First-principles data

[PBEsol] Pd9Zr2Ca (P4/mmm, no. 123), neutral palladium-site vacancy (site 3 of 4), 24-atom supercell: DOS near EF (about ±0.4 eV) = 0.388 states/eV per atom
[PBEsol] Ni4TaP2 (P42/mnm, no. 136): formation energy from the elements = -0.67 eV/atom
[optPBE-vdW] PtRhLa4Te2 (P2/m, no. 10): DOS near EF (about ±0.4 eV) = 0.631 states/eV per atom
[PBEsol] Ti4C3As (P63/mmc, no. 194): DOS near EF (about ±0.4 eV) = 0.362 states/eV per atom, modulus of rigidity (Hill average) = 119.0 GPa, VRH-averaged elastic modulus E = 300.9 GPa, second-order elastic constant C11 = 335.4 GPa, second-order elastic constant C12 = 149.3 GPa, second-order elastic constant C13 = 151.1 GPa
[HSE06] IrN2 (P21/c, no. 14), iridium-site silicon, 1/12 substitution (remark: doubtful: it includes the strain energy of another functional's geometry): substitution energy = -1.07 eV
[PBEsol] Au2Pd2V (I4/mmm, no. 139): DOS near EF (about ±0.4 eV) = 0.777 states/eV per atom
[HSE06] SrCu2AsSb (P4/nmm), (100) surface, 8.8 Å film: electron work function = 4.24 eV
[PBEsol] Pb2NaKBr6 (R3, no. 146), lead-site aluminum (site 1 of 2), 1/6 substitution (remark: doubtful: the moment doesn't fit the electron count, so bands are partly filled on this k-mesh): net spin magnetic moment per cell = 0.778 μ_B, maximum site-projected spin moment = 0.231 μ_B